First-principles data

Formula; Case; Theory; d(Ge–Ge) at the TS (bond formed) [Å]; R(H-Ge) in the transition-state geometry, new bond [Å]; R(Ge-H) in the transition-state geometry, bond broken [Å]; Lower limit of the transition-state imaginary frequency [cm-1]
otherwise H-covered Si(001)-2×1; reaction GeH4(g) → GeH3* + H* (dissociative adsorption) at the two atoms of one dimer (bare Ge and bare Ge), 2.36 nm² cell; r²SCAN+rVV10; 2.97; 1.67; 1.82; 287